Calculated properties

gaseous hexafluoroacetylacetone (enol) (Hhfac), F atom (bonded to C; F-C 1.34 Å; one of 3 alike), gas phase, single molecule by PBEsol ΔSCF on r²SCAN+rVV10 geometries -> EB(F 1s) (E_vac = 0, calibrated to one experimental line) 694.49 eV, F 1s core-level shift with respect to H-bound F in gaseous HF 0.18 eV
a-InGaZnO4 functionalized with OH at 6.9 groups/nm², F atom (bonded to C; one of 2 alike) of intact adsorbed CF2, at a coverage of 0.86/nm² by HSE06 ΔSCF on r²SCAN+rVV10 geometries (remark: its lab check passed, but had no case like this; one small patch, and a learned potential made the glass; the surface is metastable, as it has a lower form; a bond of the surface opens) -> F 1s core ionization energy (relative to the vacuum level of the surface with no adsorbate, calibrated using one experimental peak) 691.30 eV